MEAM (force field) predicts that orthorhombic MnCo7 (Cmm2, orthorhombic) (+1% uniaxial strain along [100]) has an E_strained − E_unstrained of 0.741 meV atom⁻¹ and a uniaxial stress (tension positive) of 2.116 GPa.

PBEsol gives orthorhombic Ga2AlP3 (Imm2, orthorhombic) (+6.75% shear strain between [001] and [100]) (remark: doubtful: it includes the strain energy of another functional's geometry) an E_strained − E_unstrained of 17.99 meV atom⁻¹.

PET-OMAD-S (machine-learned potential) gives C15 LaIr2 (-3% biaxial strain in the (001) plane) an E_strained − E_unstrained of 22.51 meV atom⁻¹ and an average in-plane stress (tensile positive) of -6.988 GPa.

PET-OMAD-S+D3(BJ) (machine-learned potential) gives tetragonal Pb2AlNbO6 (P4/mmm, tetragonal) (+1.5% biaxial strain in the (001) plane, other dimensions held) an E_strained − E_unstrained of 7.100 meV atom⁻¹ and an average in-plane stress (tensile positive) of 6.117 GPa.